First-principles data

Formula & Space group & Theory & Remark & Energy relative to the composition-weighted average of AgBrCl and CuBrCl in their P2/m forms [meV per atom] \\
\hline
CuAgBr2Cl2 & C2 & OFR2 & not the ground state; doubtful: it includes the strain energy of another functional's geometry & 7.363 \\